Simulation summary

## tetragonal CO2 (space group P42/mnm), external pressure of 2 GPa
DSH results
calculated minimum direct band gap: 12.30 eV

## monoclinic ordered Cs2Mg0.5Cd0.5Si (space group C2/m)
PBEsol0 results
calculated minimum direct band gap: 1.329 eV

## tetragonal ordered Zr0.75Ti0.25O2 (space group I-42m)
GW (G₀W₀@r2SCAN) results
calculated minimum direct band gap: 5.431 eV

## monoclinic CI4 (space group C2/c), external pressure of 8 GPa
HSE06+D3 results
calculated minimum direct band gap: 1.722 eV

## trigonal ordered Cd0.75Zn0.25S0.75Te0.25 (space group P3m1), external pressure of 3 GPa
r2SCAN0 results
calculated minimum direct band gap: 1.608 eV

## monoclinic MgCdZn4O6 (space group Cm)
HSE06 results
calculated minimum direct band gap: 2.452 eV

## monoclinic C12H12O4 (space group C2/m)
r2SCAN+D4 results
calculated minimum direct band gap: 4.783 eV

## monoclinic ordered Zn0.5Hg0.5S (space group P21/m)
GLLB-SC results
calculated minimum direct band gap: 1.734 eV